Simulation summary

| Crystal | Case | Theory | Remark | Result |
|---|---|---|---|---|
| MgZnO2 (Pmc2₁) with 3.12% Sb on the Zn site, 6.6×10²⁰ Sb atoms/cm³ | chemically ordered alloy, supercell of neutral dopants, lattice constants from undoped r2SCAN, m dopant site, SOC not included | TASK on r2SCAN geometries | the same calculation in HSE06 missed its lab check; another form is close in energy, and other methods may prefer it | calculated carrier-induced bandgap shift at matched electron density (undoped host, uniform neutralising background) -0.048 eV; blue shift of the absorption edge of the undoped host at the same electron concentration in jellium 0.652 eV; electron optical effective mass (undoped host, same electron concentration, jellium background) 0.456 m_0; unscreened ω_p of the jellium-compensated pristine host at equal electron concentration 1.41 eV |
| MgZnO2 (Pmc21) with 6.25% of the Mg sites occupied by Sb (1.3×10²¹ cm⁻³) | chemically ordered alloy, supercell of neutral dopants, lattice constants from undoped r2SCAN, m dopant site, SOC not included | HSE06 on r2SCAN geometries | this method missed its lab check; another form is close in energy, and other methods may prefer it | calculated carrier-induced bandgap shift at matched electron density (undoped host, uniform neutralising background) -0.164 eV; blue shift of the absorption edge of the undoped host at the same electron concentration in jellium 0.994 eV; electron optical effective mass (undoped host, same electron concentration, jellium background) 0.473 m_0; unscreened ω_p of the jellium-compensated pristine host at equal electron concentration 1.96 eV |
| BP (F-43m) with 3.12% of the P atoms replaced by Si (1.3×10²¹ cm⁻³) | without spin-orbit coupling, periodic arrangement of neutral dopant atoms, undoped bulk r2SCAN cell dimensions | HSE06 on r2SCAN geometries | this method missed its lab check | calculated band gap change of the undoped host at the same hole concentration in a jellium background -0.018 eV; hole optical effective mass (undoped host, same hole concentration, jellium background) 0.411 m_0; unscreened plasmon energy of the undoped host at matched hole density in a homogeneous neutralizing background 2.12 eV |
| fluorine-doped rutile GeO2 (P42/mnm), 2.08% O-site substitution, 1.5×10²¹ cm⁻³ | without spin-orbit coupling, periodic arrangement of neutral dopant atoms, undoped bulk r2SCAN cell dimensions | r2SCAN | the same calculation in HSE06 missed its lab check | calculated carrier-induced bandgap shift at matched electron density (undoped host, uniform neutralising background) 0.002 eV; blue shift of the absorption edge of the undoped host at the same electron concentration in jellium 1.526 eV; electron optical effective mass (undoped host, same electron concentration, jellium background) 0.491 m_0; unscreened ω_p of the jellium-compensated pristine host at equal electron concentration 2.05 eV |
| BP (F-43m) with 3.12% of the P atoms replaced by Se (1.3×10²¹ cm⁻³) | without spin-orbit coupling, periodic arrangement of neutral dopant atoms, undoped bulk r2SCAN cell dimensions | HSE06 on r2SCAN geometries | this method missed its lab check | calculated carrier-induced bandgap shift at matched electron density (undoped host, uniform neutralising background) -0.033 eV; electron optical effective mass (undoped host, same electron concentration, jellium background) 0.407 m_0; unscreened ω_p of the jellium-compensated pristine host at equal electron concentration 2.13 eV |
| Te-site-doped 2H-MoTe2 (P63/mmc) with an atomic ratio I/(Te + I) of 2.08% (5.4×10²⁰ cm⁻³) | layered bulk, neutral dopants in a periodic supercell, undoped r2SCAN+rVV10 lattice parameters, without SOC | r2SCAN on r2SCAN+rVV10 geometries | the same calculation in HSE06 missed its lab check | calculated carrier-induced bandgap shift at matched electron density (undoped host, uniform neutralising background) -0.002 eV |
| ZnTe (space group F-43m) doped with 5.6×10²⁰ cm⁻³ N occupying 3.12% of the Te sublattice | regular array of uncharged dopant atoms, r2SCAN+rVV10-optimized cell of the undoped host, spin-orbit effects omitted | r2SCAN | the same calculation in HSE06 missed its lab check | calculated band gap change of the undoped host at the same hole concentration in a jellium background 0.010 eV; optical band gap widening (undoped host, same hole concentration, jellium background) 0.300 eV; hole optical effective mass (undoped host, same hole concentration, jellium background) 0.525 m_0; unscreened plasmon energy of the undoped host at matched hole density in a homogeneous neutralizing background 1.21 eV |
| Si3Ge:B (P-4m2, [B] = 1.9×10²⁰ cm⁻³, 0.521% of Si sites) | ordered alloy, periodic neutral dopants, site beside 4 Si, r2SCAN lattice of the undoped material, site symmetry -42m, SOC not included | r2SCAN | the same calculation in HSE06 missed its lab check; another form is close in energy, and other methods may prefer it | calculated band gap change of the undoped host at the same hole concentration in a jellium background 0.004 eV; hole optical effective mass (undoped host, same hole concentration, jellium background) 0.315 m_0; unscreened plasmon energy of the undoped host at matched hole density in a homogeneous neutralizing background 0.908 eV |